DFT results

Si₂W (I4/mmm, no. 139), atomic site-swapping disorder, LRO parameter 0.50, ordered = 1, random = 0 by GGA-PBEsol (remark: the lattice partly rebuilt itself on relaxing; a cell changed shape, which a film might not allow) → shortest distance from W to the nearest W 2.51 Å, shortest distance from W to the nearest Si 2.39 Å, shortest distance from Si to the nearest Si 2.31 Å
HfN (Fm3̄m, no. 225), tungsten atoms randomly occupying hafnium lattice sites, concentration 6% on the hafnium sublattice, 2.9 per 100 sites overall by GGA-PBEsol → shortest distance from W to the nearest W 3.28 Å, shortest distance from W to the nearest Hf 2.97 Å, shortest distance from W to the nearest N 2.19 Å, shortest distance from Hf to the nearest Hf 3.08 Å, shortest distance from Hf to the nearest N 2.18 Å, shortest distance from N to the nearest N 3.01 Å